## KNb2S4 in P-6m2
r2SCAN results
maximum local moment m_max: 0.14 μB
μ_0M_s: 0.00 T
absolute value of the spin polarization at EF: 43 %
energy of the lowest non-ferromagnetic order relative to the ferromagnetic state: 5 meV per magnetic atom

## ErAl2Ge2 in P-3m1
r2SCAN results
remark: 4f moments left out
net magnetic moment μ: 0.00 μ_B/atom